{"formula": "Sc3InAl2", "sg": "P4/mmm", "xc": "r²SCAN", "quadrupole coupling size (Al) [MHz]": 8.57, "highest NQR line (Al) [MHz]": 2.57}
{"formula": "Ba2YCu2InO7", "sg": "P4/mmm", "xc": "r2SCAN+U", "quadrupole coupling size (In) [MHz]": 641, "highest NQR line (In) [MHz]": 107}
{"formula": "Cs6Au2OCl2", "sg": "C2/m", "xc": "r2SCAN+rVV10", "quadrupole coupling size (Cl) [MHz]": 0.688, "highest NQR line (Cl) [MHz]": 0.374}
{"formula": "Zr6PdAl2", "sg": "P-62m", "xc": "r²SCAN", "quadrupole coupling size (Al) [MHz]": 11.5, "highest NQR line (Al) [MHz]": 3.46}
{"formula": "ZrTi2Rh2In3", "sg": "Amm2", "xc": "r²SCAN", "quadrupole coupling size (Ti) [MHz]": 20.7, "highest NQR line (Ti) [MHz]": 4.38, "field gradient Vzz (Rh) [×10²¹ V/m²]": 8.39, "field gradient's asymmetry (Rh)": 0.17}
{"formula": "NaInSi2O6 pyroxene", "xc": "r²SCAN", "quadrupole coupling size (In) [MHz]": 39.1, "highest NQR line (In) [MHz]": 6.46, "field gradient Vzz (Si) [×10²¹ V/m²]": -3.28, "field gradient's asymmetry (Si)": 0.09}
{"formula": "Ca2Cu4AsP3", "sg": "P-4m2", "xc": "r²SCAN", "quadrupole coupling size (As) [MHz]": 145, "highest NQR line (As) [MHz]": 72.4}
{"formula": "ordered Hf1.5Zr0.5Ni", "sg": "Fmm2", "xc": "r²SCAN", "quadrupole coupling size (Ni) [MHz]": 5.08, "highest NQR line (Ni) [MHz]": 2.54}
{"formula": "BaZn2SnGe", "sg": "I4mm", "xc": "r²SCAN", "quadrupole coupling size (Ge) [MHz]": 35.3, "highest NQR line (Ge) [MHz]": 5.89}
{"formula": "MgZnSi2As4", "sg": "I-4", "xc": "r²SCAN", "quadrupole coupling size (Zn) [MHz]": 6.51, "highest NQR line (Zn) [MHz]": 1.95, "field gradient Vzz (As) [×10²¹ V/m²]": -17.8, "field gradient's asymmetry (As)": 0.67, "quadrupole coupling size (As) [MHz]": 134, "highest NQR line (As) [MHz]": 71.7}
{"formula": "K2NiSb2", "sg": "Cmcm", "xc": "r2SCAN+rVV10", "quadrupole coupling size (Sb) [MHz]": 373, "highest NQR line (Sb) [MHz]": 112}
{"formula": "CeCo2GeN", "sg": "Cmcm", "xc": "r²SCAN", "quadrupole coupling size (Ge) [MHz]": 13.3, "highest NQR line (Ge) [MHz]": 2.21, "field gradient Vzz (N) [×10²¹ V/m²]": 0.69, "field gradient's asymmetry (N)": 0.48, "quadrupole coupling size (N) [MHz]": 0.339, "highest NQR line (N) [MHz]": 0.295}